First-principles data

Task: estimate the revPBE result for Ni<sub>2</sub>PdCo<sub>3</sub> [P3m1].
Answer: magnetic moment 1.16 μB per atom